Calculations on monoclinic Cr12O17 (space group C2) with r2SCAN+U yield a largest atomic moment of 2.51 μB, a magnetisation of 0.00 T and a lead of parallel spins over the best other order of -65 meV per magnetic atom. Calculations on FePtInO5 (space group P1) with r2SCAN+U yield a largest atomic moment of 3.98 μB, a magnetisation of 0.00 T and a lead of parallel spins over the best other order of -120 meV per magnetic atom. With r2SCAN+rVV10, we obtain for tetragonal Pd2Au2MoTe5 (space group P4/mmm) a largest atomic moment of 2.06 μB, a magnetisation of 0.11 T, a size of the spin polarisation at Fermi level of 21 % and a lead of parallel spins over the best other order of 4 meV per magnetic atom. Calculations on orthorhombic AlTiS3 (space group Fddd) with r2SCAN+rVV10 yield a largest atomic moment of 0.67 μB, a magnetisation of 0.00 T, a size of the spin polarisation at Fermi level of 0.00 % and a lead of parallel spins over the best other order of -4 meV per magnetic atom.